{"formula": "barium tungstate (BaWO4)", "sg": "#15", "case": "substitutional Ir on the W site (Ir_{W}), 1 in every 4 substituted", "xc": "MS0", "remark": "doubtful", "computed widest band gap in the vicinity of the Fermi level [eV]": 1.830}
{"formula": "ordered In0.75Ga0.25Sb", "sg": "#5", "case": "substitutional Se on the Sb site (Se_{Sb}) (site 1 of 2), 1 in every 12 substituted", "xc": "HSEsol", "density of states N(E) averaged over approximately E_F ± 0.4 eV [states/eV per atom]": 0.352}
{"formula": "potassium sodium vanadium selenide KNa2VSe4", "sg": "#121", "xc": "r2SCAN", "direction-averaged hole mass m_h (harmonic mean) [m0]": 1.042}
{"formula": "Ca5RhPd4", "sg": "P4/mmm", "case": "(110) surface, 9.9 Å film", "xc": "r2SCAN+SOC", "remark": "doubtful: it includes the strain energy of another functional's geometry", "surface formation energy [J m⁻²]": 0.9}
{"formula": "Y3ScO6", "sg": "R-3", "case": "Ag substituting for Y, 1 in 12", "xc": "HSE06", "computed widest band gap in the vicinity of the Fermi level [eV]": 3.451, "computed E_LUMO − E_HOMO [eV]": 2.137}
{"formula": "sodium iron selenide Na2FeSe2", "sg": "#72", "case": "neutral Na vacancy defect (Vac_{Na}), 30-atom host supercell", "xc": "HSE06", "remark": "not the ground state", "average outward breathing displacement of the defect's nearest neighbours [Å]": 0.054, "maximum host-atom displacement Δr_max [Å]": 0.286}
{"formula": "zirconium iron arsenide Zr4Fe2As3", "sg": "#38", "xc": "r2SCAN", "density of states N(E) averaged over approximately E_F ± 0.4 eV [states/eV per atom]": 0.567, "spin polarisation of the electronic states near the Fermi level [%]": -30.68, "Hill shear modulus [GPa]": 76.03, "E_VRH [GPa]": 192.4, "largest local spin magnetic moment μ_spin [Bohr magnetons]": 2.459, "Voigt-Reuss-Hill Poisson ratio ν_VRH": 0.265}
{"formula": "CsCl-type ruthenium monosilicide", "case": "substitutional Rh on the Si site (Rh_{Si}), 1 in every 16 substituted", "xc": "PBEsol", "substitutional energy [eV]": 2.4}